First-principles data

With r2SCAN meta-GGA, we obtain for Cu5Au6Si (Immm) a mean atomic volume of 14.7 Å3/atom.
Calculations on Ta₆W₅Ge (Immm) with r2SCAN meta-GGA yield a 5d-projected electron count per Ta site in the occupied bands of 4.0, an EF-referenced center of mass of the occupied Ta 5d partial DOS of -2.31 eV, a 5d-projected electron count per W site in the occupied bands of 5.0, an EF-referenced center of mass of the occupied W 5d partial DOS of -2.13 eV, a 4s-projected electron count per Ge site in the occupied bands of 1.3 and an EF-referenced center of mass of the occupied Ge 4s partial DOS of -9.66 eV.
Calculations on Sr₆Rh₂Pt (P3̄1m) with r2SCAN meta-GGA yield a density of states at the Fermi level with spin-orbit coupling of 0.46 per eV per atom.
With r2SCAN+U, we obtain for CsNpNbO₆ (Imma) an absolute value of the nuclear quadrupole coupling constant of niobium of 63.9 MHz and a highest zero-field quadrupole resonance frequency of the Nb nuclei of 10.6 MHz.
With r2SCAN meta-GGA, we obtain for ScZnGaAl (Pmmm) a stiffness coefficient c11 of 178 GPa, a stiffness coefficient c12 of 51.3 GPa, a stiffness coefficient c13 of 47.6 GPa, a stiffness coefficient c22 of 182 GPa, a stiffness coefficient c23 of 41.8 GPa and a stiffness coefficient c33 of 178 GPa.
With r2SCAN meta-GGA, we obtain for LaRh₃ (R3̄m) a ⟨q_Bader⟩(La) of 1.47 e and a ⟨q_Bader⟩(Rh) of -0.49 e.
Calculations on pyrochlore-type PbTcO₃ with r2SCAN meta-GGA yield a ħω_p of 2.37 eV, a square root of the mean-square Fermi velocity of 4.05 ×10⁵ m/s, a bulk resistivity × electron mean free path of 37.5 ×10⁻¹⁶ Ω m² and a transport spin polarization Pt of 88 %.
Calculations on brownmillerite-type Ca₂FeGaO₅ with r2SCAN+U yield a hydrostatic pressure coefficient of the energy gap of -6.7 meV/GPa, a calculated bandgap volume deformation potential αV of 0.94 eV, a calculated direct band gap deformation potential ∂Eg,dir/∂ln V of 0.98 eV, a logarithmic volume derivative of the magnetic moment of 0.08 and a bulk modulus (K) of 140 GPa.